{"formula": "(101) Ba₃In₂O₆ surface", "sg": "I4/mmm, no. 139", "case": "12.3 Å film", "xc": "PBE", "ionization energy [eV]": 4.1}
{"formula": "Sc₆VTe₂", "sg": "P-62m, no. 189", "xc": "r2SCAN", "formation energy [eV/atom]": -0.6}
{"formula": "(010) ordered PbS₀.₂Se₀.₈ surface", "sg": "Immm, no. 71", "case": "12.4 Å film", "xc": "PBEsol", "theoretical band gap [eV]": 1.0}
{"formula": "wurtzite cadmium oxide", "xc": "BLYP", "theoretical band gap [eV]": 0.0, "expt.": "CdO (phase not stated): band gap = 0.84 eV (indirect)"}
{"formula": "(100) ordered Cd₀.₂Hg₀.₈Te surface", "sg": "I-4m2, no. 119", "case": "9.4 Å film", "xc": "PBEsol+D3", "ionization energy [eV]": 5.1}
{"formula": "IrBi₂", "sg": "P2₁/c, no. 14", "xc": "r²SCAN+SOC", "theoretical band gap [eV]": 0.0, "expt.": "band gap = 0 eV (monoclinic, a metal, no gap)"}
{"formula": "NaCuSe", "sg": "Cmme, no. 67", "case": "neutral selenium-site vacancy (V_Se), under +0.8% of biaxial strain in the (110) plane, 24-atom cell, from the pure elements", "xc": "PET-MAD-S 1.6+D3(BJ) (machine-learned potential)", "formation energy [eV]": 3.3}
{"formula": "(11-20) MoSiC₂ surface", "sg": "P3m1, no. 156", "case": "7.7 Å film", "xc": "r²SCAN+rVV10", "theoretical band gap [eV]": 0.0}